Calculated properties

ordered MnFe₂Si₀.₅Ge₀.₅ (space group #123) by optB88-vdW → electronic DOS in a window of about ±0.2 eV centered on the Fermi energy 0.979 states/eV per atom, spin polarisation near the Fermi level 97.45 %, largest single-site spin moment (m_max) 2.571 Bohr magnetons